Simulation summary

DFT (r2SCAN) run on Ru5Ir3 (space group Pmm2) finished: formation energy from the elements = -0.03 eV/atom
r²SCAN+U+rVV10 run on K2TlCrCl6 (space group P21/c) finished: energy separation to the next valence band of the same spin = 0.00 eV
r²SCAN+rVV10 run on Ca4As2Se (space group Fd-3m) finished: occupation n_4s per As atom = 1.8, VBM-referenced center of mass of the occupied As 4s partial DOS = -8.90 eV, occupation n_4p per As atom = 5.0, VBM-referenced center of mass of the occupied As 4p partial DOS = -0.75 eV, occupation n_4p per Se atom = 5.4, VBM-referenced center of mass of the occupied Se 4p partial DOS = -1.96 eV
r²SCAN+U shifted to the HSE06 gap run on trigonal Fe3B7O13F boracite finished: n(0) = 1.68, electronic dielectric constant = 2.82, index of refraction at 589 nm = 1.70, optical birefringence (λ → ∞) = 0.018, birefringence at 589 nm = 0.018, Abbe coefficient = 63
DFT (r2SCAN) run on Ga3Am(BO3)4 (space group C2) finished: E above hull = 10 meV atom⁻¹, energy of cohesion = 5.99 eV/atom, D_calc = 5.84 g/cm³, formation energy per atom including spin-orbit coupling = -2.517 eV/atom
r²SCAN+rVV10 run on Pr2Bi (space group I4/mmm) finished: K_0 = 57 GPa
DFT (r2SCAN) run on ZrTa2Ga (space group Cmcm) finished: ħω_p (intraband, unscreened) = 4.38 eV, minimum Drude plasma frequency over polarization directions = 2.61 eV, lowest plasmon excitation energy = 19.25 eV, localized surface plasmon resonance quality factor −ε_1/ε_2 at 633 nm = 0.04, total solar absorptance of an opaque surface = 41 %, daylight transmittance of a 10 nm film = 27 %
DFT (r2SCAN) run on Mg4CuAg2 (space group R-3m) finished: wavelength of the reflectance dip = 550 nm, R_min at the reflectivity dip = 63 %
r²SCAN+rVV10 run on Ag2HgBr3Cl (space group Cm) finished: principal component of the electric field gradient at the chlorine site = -5.16 ×10²¹ V/m², (V_xx − V_yy)/V_zz at the Cl site = 0.69, Cl quadrupolar coupling constant C_Q (absolute value) = 10.2 MHz, maximum chlorine nuclear quadrupole resonance (NQR) frequency = 5.48 MHz
r²SCAN+rVV10 run on C16H24N2NiO14S2 (space group P-1) finished: magnetic moment per atom = 0.03 μB per atom
DFT (r2SCAN) run on Ca8PtAg2 (space group C2/m) finished: plasma frequency ω_p = 3.05 eV, root mean square (RMS) electron velocity on the Fermi surface = 3.67 ×10⁵ m/s, ρλ = 21.2 ×10⁻¹⁶ Ω m², lowest free-carrier plasma energy = 2.96 eV, ω_p,max = 3.15 eV, resistivity–mean free path product along the best axis = 20.3 ×10⁻¹⁶ Ω m²
DFT (r2SCAN) run on rhabdophane-type LaPO4 finished: average QTAIM atomic volume of La = 18.7 Å³, average QTAIM atomic volume of P = 2.8 Å³, average QTAIM atomic volume of O = 16.4 Å³
DFT (r2SCAN) run on TlAsTeO6 (space group P312) finished: E above hull = 0.0 meV atom⁻¹, energy of cohesion = 3.84 eV/atom, D_calc = 5.99 g/cm³, formation energy per atom including spin-orbit coupling = -1.111 eV/atom
DFT (r2SCAN) run on Sr2Zn3AlGe4 (space group P-4m2) finished: occupation n_4p per Ge atom = 3.7, occupied Ge 4p band center relative to the Fermi level = -3.12 eV
DFT (r2SCAN) run on Sr2Rh4IrSb3 (space group P-4m2) finished: strontium 4d density of states at the Fermi energy per eV per strontium atom = 0.31, rhodium 4d density of states at the Fermi energy per eV per rhodium atom = 0.62, iridium 5d density of states at the Fermi energy per eV per iridium atom = 0.87, antimony 5s density of states at the Fermi energy per eV per antimony atom = 0.024, antimony 5p density of states at the Fermi energy per eV per antimony atom = 0.36
DFT (r2SCAN) run on Bi2Nb3S6 (space group P6_3/mcm) finished: R at λ = 450 nm = 39 %, R at λ = 550 nm = 34 %, R at λ = 633 nm = 38 %, R at λ = 650 nm = 38 %